Task: estimate the DFT-PBEsol result for tetragonal KHBr2 [I4/mcm, No. 140].
Answer: elastic constant C13 6.75 GPa, elastic constant C33 17.07 GPa, elastic constant C44 5.32 GPa, Poisson's ratio (Hill average) 0.268, longitudinal speed of sound in a polycrystal 2.729 km/s and transverse speed of sound in a polycrystal 1.535 km/s

Q: What does hybrid DFT (HSE06) give for tetragonal Y2PdZn [P4/mmm, No. 123]?
A: The elastic constant C13 is 50.64 GPa, the elastic constant C33 is 117.2 GPa, the elastic constant C44 is 31.09 GPa, the Poisson's ratio (Hill average) is 0.297, the longitudinal speed of sound in a polycrystal is 4.330 km/s and the transverse speed of sound in a polycrystal is 2.327 km/s.